Simulation summary

DFT (PBEsol) run on Ni2CuIn (I4/mmm) (remark: without LO-TO splitting) finished: highest zone-center phonon frequency = 252 cm-1
MACE-MPA-0 (machine-learned potential) run on Ta4CoAl (P4/mcc) (remark: without LO-TO splitting) finished: highest zone-center phonon frequency = 444 cm-1
DFT (r2SCAN) run on Mn2FeGe (F-43m) (remark: doubtful; without LO-TO splitting) finished: highest zone-center phonon frequency = 286 cm-1
EAM (force field) run on orthorhombic Ag₇Cu (#65) (remark: without LO-TO splitting) finished: highest zone-center phonon frequency = 177 cm-1